DFT results

When cubic Nb6PdRh [Pm-3] is calculated with PET-OMAD-S (machine-learned potential), the polycrystalline shear wave velocity is 2.750 km/s and the elastic Debye temperature θ_D is 358.2 K. When tetragonal GaAl2As2P [I-4m2] is calculated with DFT (PBEsol), the polycrystalline shear wave velocity is 3.343 km/s and the elastic Debye temperature θ_D is 395.2 K. When tetragonal GdIr2Ga2 [I4/mmm] is calculated with DFT (PBEsol), the polycrystalline shear wave velocity is 2.048 km/s and the elastic Debye temperature θ_D is 263.3 K. When tetragonal Nb3V3Al2 [I4mm] is calculated with PET-OMat-S (machine-learned potential), the polycrystalline shear wave velocity is 2.584 km/s and the elastic Debye temperature θ_D is 344.7 K.